DFT results

amorphous In-Ga-Zn oxide (In:Ga:Zn = 4:1:1), 48 In atoms, defect-free, quenched sample 7
functional: DFT (r2SCAN)
remark: not checked against measurements; a learned potential made the glass
site-averaged In 1s binding energy shift ΔEB neglecting final-state effects for the 6 atoms with a first coordination shell of 4 O, relative to the overall In average: 0.12 eV
site-averaged In 1s binding energy shift ΔEB neglecting final-state effects for the 15 atoms with a first coordination shell of 5 O, relative to the overall In average: 0.04 eV
site-averaged In 1s binding energy shift ΔEB neglecting final-state effects for the 26 atoms with a first coordination shell of 6 O, relative to the overall In average: -0.05 eV

amorphous In-Zn-O with In:Zn = 5:1, 60 In atoms, pristine, quenched model 3
functional: DFT (r2SCAN)
remark: not checked against measurements; a learned potential made the glass
site-averaged In 1s binding energy shift ΔEB neglecting final-state effects for the 28 atoms with a first coordination shell of 5 O, relative to the overall In average: 0.09 eV
site-averaged In 1s binding energy shift ΔEB neglecting final-state effects for the 30 atoms with a first coordination shell of 6 O, relative to the overall In average: -0.09 eV